First-principles data

## Cs3AgSe2 (cesium silver selenide) in R-3c
r2SCAN+rVV10 results
average electron effective mass: 0.39 m_e

## CHAgO2 in Pccn
r2SCAN+rVV10 results
average electron effective mass: 2.00 m_e